First-principles data

* Ru(0001) with 1 ML of H in fcc hollow sites, full inhibitor layer of butanethiol (bound by BuSH → C4H9S* + ½ H2), 1.57 nm² cell, 4.4 molecules per nm²: r2SCAN+rVV10 (remark: some protons have moved; the full layer is unfavourable at 200 °C and 100 Pa; this layer may not form) work function (WF) 3.00 eV
* bare TiN(100), full inhibitor layer of phenylphosphonic acid (bound by PhPO3H2 → PC6H6O3* + ½ H2), 1.78 nm² cell, 4.5 molecules per nm²: r2SCAN+rVV10 (remark: its electronic state is in doubt) work function (WF) 2.82 eV